DFT results

r2SCAN+D3(BJ) run on C6H11NO5 (P1) finished: incompressibility = 23 GPa